Computed values

## P42/mnm IrO2(110) on Fm-3m Au(100)
r2SCAN+rVV10 results
work of separation: 1.66 J m-2
shortest nearest-neighbor distance across the interface: 2.14 Å
contact potential difference: 0.944 eV

## P4/nmm AgLaOS (001) on top of P4mm BaTiO3 (100), fit 2
r2SCAN+rVV10 results
work of separation: 1.30 J m-2
shortest nearest-neighbor distance across the interface: 2.21 Å
interface dipole Δ: 2.06 eV